First-principles data

Task: estimate the LDA result for Ca₂OTe (space group R3̄m, #166).
Answer: directionally averaged hole effective mass (harmonic mean) 0.332 m_0